Calculated properties

monoclinic Co2Ni3Cu (Cm) was studied in rSCAN, where its density of states within about 0.4 eV of the Fermi level equals 0.942 states/eV per atom, its spin polarisation near the Fermi level equals -69.03 % and its largest spin moment on one atom equals 1.968 μB.